Calculated properties

Crystal & Space group & System & Method & Remark & E$_{form}$ [eV per atom] \\
\hline
Nb$_2$Zr$_2$CN & P3m1 & - & PET-OMAD-S (machine-learned potential) & - & -0.87 \\
InWOI$_4$ & C2/m & - & r2SCAN+rVV10 & - & -0.90 \\
Cu$_2$La$_2$O$_5$ & P4$_2$/m & - & PBEsol & - & -2.19 \\
Zn$_4$CdMgSe$_6$ & Cm & - & r2SCAN & - & -0.93 \\
TiPbZnMgO$_6$ & R3 & - & HSE06 & doubtful: it includes the strain energy of another functional's geometry & -2.07 \\
HfCu & Pm$\bar{3}$m & - & WC & - & -0.10 \\
Al$_2$NiPt$_4$Si$_3$ & Amm2 & - & r2SCAN & doubtful: it includes the strain energy of another functional's geometry & -0.48 \\
Y3As2 & R-3m & - & r2SCAN+rVV10 & - & -1.38 \\
Ga$_2$AgTa & P4/mmm & - & HSE06 & - & -0.07 \\
TiCs$_2$Cl$_2$Br$_4$ & I4/mmm & - & r2SCAN & - & -1.97 \\
ZnHgMg$_2$S$_4$ & R3m & R3m chemical order, 30% hetero-pairs & PBEsol & - & -0.93 \\
ordered GaAs$_{0.5}$Sb$_{0.5}$ & Aem2 & - & PBEsol & - & -0.20 \\
In$_4$Ag$_5$ & I4/mmm & - & PET-OMAD-S (machine-learned potential) & - & 0.00 \\
HgCd$_3$S$_3$Se & P4/mmm & - & MS2 & doubtful: it includes the strain energy of another functional's geometry & -0.42 \\
SeOH$_2$ & Pca2$_1$ & - & LDA & doubtful: it relaxed to a cell whose proportions differ from the given one's by over 8% & -0.59 \\
Ga$_2$IrSr$_2$ & C2/m & - & MACE-MPA-0 (machine-learned potential) & - & -0.50 \\
Na2AgAuTe2 & P-6m2 & - & HSE06 & - & -0.62 \\
InCu$_2$Zr$_5$ & I4/mmm & - & SCAN+rVV10 & doubtful: it includes the strain energy of another functional's geometry & -0.25 \\
Bi3InS6 & R-3m & R-3m order with 17% unlike pairs & PET-OMat-S+D3(BJ) (machine-learned potential) & - & -0.51 \\
RuLaC$_2$ & Cmcm & - & MS1 & doubtful: it includes the strain energy of another functional's geometry & -0.17 \\
LaGe & F$\bar{4}$3m & - & PBEsol & - & 0.04 \\
Fe$_4$ULiP$_4$ & Cmmm & - & PET-OMat-S (machine-learned potential) & - & -0.74 \\
Mo2As2P & Imm2 & Imm2 order with 30% unlike pairs & optB88-vdW & doubtful: it includes the strain energy of another functional's geometry & -0.25 \\
Pb$_5$Se$_6$ & C2/m & - & MACE-MPA-0 (machine-learned potential) & - & -0.42 \\